First-principles data

We ran GGA-PBE on tetragonal Ba3HfO5 (barium hafnium oxide) (I4/mcm) and found that its density is 6.384 g/cm³, its mean distance to the nearest neighbour is 2.316 Å, its lattice constant a is 7.472 Å, its lattice constant c is 12.49 Å and its mean distance from Hf to its 4 nearest neighbours is 1.950 Å.